Compound & Space group & System & Functional & avg. 1NN radial relaxation around the defect (+ outward, − inward) [Å] & Displacement d$_{max}$ of the most displaced host atom [Å] \\
\hline
ordered Cd$_{0.5}$Zn$_{0.5}$In$_2$O$_4$ & F$\bar{4}$3m & neutral vacancy on the oxygen sublattice (next to 1 Cd and 3 In), simulation box of 28 atoms & GGA-PBEsol & -0.122 & 0.412 \\